Calculated properties

- oxygen interstitial near the heterointerface of an amorphous HfO$_2$ film on amorphous SiO$_2$, depth of 4.0 Å in amorphous SiO$_2$ from interface 1, 2 O neighbor(s) in charge state +2, 3 Hf neighbor(s) in charge state -2: HSE (remark: one site in one model; a metastable level; the defect moves or rebonds away from this site; not converged with the cell's size; its depth differs with its charge; this method missed its lab check) -1/-2 CTL referenced to the VBM of amorphous HfO$_2$ 1.15 eV, trap depth below the conduction band of amorphous HfO$_2$, -1/-2 transition 4.40 eV, -1/-2 CTL referenced to the VBM of amorphous SiO$_2$ 1.94 eV, trap depth below the conduction band of amorphous SiO$_2$, -1/-2 transition 5.54 eV